Simulation summary

When ordered Ta0.75Nb0.25P (C2, No. 5) is calculated with DFT-PBE, the calculated density is 9.914 g/cm3, the mean nearest-neighbor separation is 2.534 Å, the lattice constant a is 4.723 Å, the unit-cell edge length b is 11.40 Å, the length of lattice vector c is 4.725 Å and the lattice angle β of the conventional cell is 90.11 degrees.